compound  space group  case  theory  remark  total magnetic moment per atom [μB/atom]
FePO4-II  -  (001) in-plane biaxial strain of -2%  DFT (PBEsol)  -  0.80
Pb2RuNbO6 (lead ruthenium niobium oxide)  I4/m  -  RPBE  -  0.10
VAsH  Immm  on the lattice of VAsF  DFT (PBEsol)  -  0.02
GdSeS  P4/nmm  -  DFT (PBE)  -  2.30
FeSiO3  C2/c  -  PBE+U  -  0.80
Mg14CuMnO16 (magnesium copper manganese oxide)  P4/mmm  (001) in-plane biaxial strain of -1.6%  DFT (PBEsol)  -  0.15
CsCl-type FeAl  -  (001)-plane biaxial strain: +2.4%, cell clamped out of plane  DFT (PBEsol)  -  0.37
MnPS3  C2/m  -  vdW-DF  -  0.00
La2FeGaO6 (lanthanum iron gallium oxide)  P4/mmm  -  DFT (PBE)  doubtful  0.25
PrN (praseodymium nitride)  Fm-3m  -  DFT-LDA  -  1.00
VSnS4 (vanadium tin sulfide)  P3m1  (0001) in-plane biaxial strain of -0.75%  DFT (PBEsol)  -  0.17
FeCo2  C2/m  -  PW91  -  1.93